r2SCAN meta-GGA gives Cd_In in Ir₅InAl₄ intermetallic in P4/mmm, tetragonal (site fraction 1/4) a unit cell dimension a of 2.987 angstrom, a c-axis lattice parameter of 15.79 angstrom, an average distance from the dopant site to its 12 nearest neighbors of 2.913 angstrom and a ΔV/V (per-atom volumes) of -0.116 %.
DFT (PBEsol) gives Ti₄RhCo intermetallic in P4/mmm, tetragonal a heat of formation of -0.5 eV per atom.